Task: estimate the PET-MAD-S 1.6 (machine-learned potential) result for a neutral vanadium vacancy (Vac_V) (3-fold site) in N6NbTa2V3 in #174 (supercell size: 36 atoms, reference: pure elements).
Answer: formation energy E_f 4.26 eV

Task: estimate the r2SCAN meta-GGA result for a neutral Sr vacancy (V_Sr) (12-fold site) in Mn2O7Sr3 in #139 (supercell size: 48 atoms, reference: pure elements) (remark: not the ground state).
Answer: formation energy E_f 9.88 eV